Computed values

HSE06-D3(BJ) on r²SCAN+rVV10 geometries gives a parallel bilayer of SnS2 on H-MoTe2 in AbA AbC stacking (sites lettered from the bottom, anions in capitals, strained to a common lattice) (remark: not checked against measurements; sensitive to the layer spacing, which this method didn't relax) a stacking energy referenced to AbA BcA of 147.31 meV per unit cell.
DD-PBE0 predicts that hydrogen-occupied oxygen vacancy (one H) in a-In-Ga-Zn-O, metal atomic ratio In:Ga:Zn = 4:2:3 (remark: a learned potential made the glass; not checked against measurements; leaves out levels buried in the valence band; some of its traps are shallow in r2SCAN, and may ionise in a larger cell) has a σ(occupied KS defect level) over sites, q = -1 of 0.33 eV.
transition-state theory on r²SCAN+rVV10 gives tricarbonyl(trimethylenemethane)ruthenium adsorbed on a full inhibitor layer of bis(dimethylamino)dimethylsilane (bound by SiMe2(NMe2)2 + H* → SiC4H12N* + C2H7N; 1.7 per nm²) on OH-terminated amorphous HfO₂ (6.7 OH nm⁻²) (1.19 nm² supercell) (remark: not checked against measurements; one patch of a glass that a learned potential made; with estimated vibrations) a log10 of the molecular desorption rate constant in s⁻¹ at 150 °C of 12.5.
ωB97X-D3(BJ) predicts that gaseous ScH(NHMe)2 (name: hydridobis(methylamido)scandium) has a Hirshfeld atomic charge of Sc of 0.69 e, a charge from Hirshfeld population analysis on the lone H bound to the central Sc of -0.26 e and a Hirshfeld charge on each methylamido ligand of -0.21 e.
TASK on r²SCAN geometries gives Zr-substituted beta-Ga₂O₃ (C2/m, Ga-site fraction 2.5%, dopant concentration 9.5×10²⁰ cm⁻³) (ordered array of neutral impurities, 6 nearest-neighbor O, pure host's r2SCAN lattice, spin-orbit coupling neglected) (remark: the same calculation in HSE06 missed its lab check) a Drude optical mass parallel to a for the undoped host bands rigidly filled with the same number of conduction electrons of 0.456 m₀, a b-axis optical mass m*_opt (undoped host, rigid bands, same electron concentration) of 0.433 m₀ and a m*_opt ⊥ ab (rigid-band model of the undoped host at the same electron density) of 0.427 m₀.
r²SCAN-D4/SMD//B3LYP-D4 predicts that H₃O⁺-mediated Ti–O bond hydrolysis in TiF₃–OTi(OH)₃ (TiO₂ cluster model) in aqueous solution (with 3 extra water molecules treated explicitly, 1 mol L⁻¹ etchant, via hydrolysis) (remark: this method missed its lab check; probably too high, as the hydronium must stay beside the bond; includes the metal's uptake of water; the metal may hold too few waters; forms with a further bridge, which can be much lower, were left out) has a free energy of the pre-reaction complex with respect to the isolated reactants at 25 °C of -18.4 kJ/mol, an activation free energy ΔG‡ for breaking the Ti-O bond at 25 °C (referenced to infinitely separated reactants) of 36.0 kJ/mol and a ΔGPC relative to isolated reactants (T = 25 °C) of 29.0 kJ/mol.
r²SCAN+rVV10 predicts that the reaction HfCp(OMe)3 → Hf(C5H5)(OMe)2* + OMe* (HfCp(OMe)3 = (cyclopentadienyl)trimethoxohafnium) on clean TiN(100) (1.16 nm² supercell) (remark: crowded by its periodic images) has a Bader charge on the reacting Ti atom in the transition state of 1.85 e, a Bader charge on the reacting Hf atom in the transition state of 2.22 e and a Bader charge on the reacting O atom in the transition state of -1.21 e.
optB88-vdW//rev-vdW-DF2 predicts that Ti(N(CH3)2)2 adsorbed on Si-terminated C54-TiSi2(111) (remark: the same calculation in rev-vdW-DF2 missed its lab check) has an energy of formation from Ti(s), CH₄(g), NH₃(g) and H₂(g) of 1.10 eV.
r²SCAN+rVV10 gives the reaction Br* + H* → HBr (ligand's removal by adsorbed hydrogen; following HBr → Br* + H*) on unpassivated Ir(111) surface (1.02 nm² surface cell) a d(H–Br) at the TS (bond formed) of 1.46 Å, a TS bond length of the H–Ir bond that is cleaved of 2.58 Å, a TS bond length r(Br–Ir), shortest of 3 bonds broken in the reaction of 2.66 Å, a length of the longest of 3 scissile Br–Ir bonds in the TS geometry of 3.94 Å and a lower-bound estimate of the transition structure's imaginary frequency of 162 1/cm.
LAK + Boltzmann transport with a constant mean free path gives BaPt₂Cd₄ (P4₂/mnm) (structure optimized with r2SCAN) (remark: not checked against measurements) an orbital magnetoresistance with the field perpendicular to the current (three-axis average, field × mean free path = 100 T nm) of 3.9 %, an orbital magnetoresistance with the field perpendicular to the current (three-axis average, field × mean free path = 1000 T nm) of 73 %, a longitudinal Lorentz-force magnetoresistance Δρ/ρ0 (three-axis mean, B × mean free path = 100 T nm) of 1.3 % and a longitudinal Lorentz-force magnetoresistance Δρ/ρ0 (three-axis mean, B × mean free path = 1000 T nm) of 24 %.
RPBE//r²SCAN+rVV10 predicts that the etch step *ReO2 + *O → ReO3(g) (the Re is an adatom, and takes O from the terrace) on Re(0001) with 1.0×10¹⁴ cm⁻² O adsorbed on the terrace (1.05 nm² surface cell) (remark: not checked against measurements; a higher saddle may lie on the way) has an activation barrier of 1.21 eV and an Ea,rev (from the adsorbed products) of 0.71 eV.
DFT (LDA) predicts that Gd,Si-codoped polar orthorhombic (Pca2_1) HfO₂ with Gd on 6.25% and Si on 3.12% of the cation sites and compensating vacancies on 1.56% of the O sites (zero stress, one Hf₂₉Gd₂SiO₆₃ SQS supercell, coherent switching, oxygen moving across the cation planes, Pbcm pathway) (remark: the same calculation in r2SCAN+rVV10 missed its lab check; real films switch at far lower fields) has an ideal coercive field from the steepest point of the switching energy profile, forward of 21.6 MV/cm and an Ec,int from the path's maximum slope, backward direction of 21.1 MV/cm.